- Nb3Mn10Fe2B4 (space group Immm): r²SCAN density 6.70 g/cm³, energy above competing phases 33 meV/atom, cohesive energy 4.79 eV/atom, states at Fermi level 0.49 per eV per atom